Computed values

Crystal  System  Functional  Result
ullmannite-type NiSbSe (001) surface  film 12.1 angstroms in thickness  r2SCAN  work function φ 4.70 eV
CuAu-ordered AlGaN₂  -  r2SCAN  ΔH_mix relative to GaN (F-43m) and AlN (F-43m) 0.542 meV atom⁻¹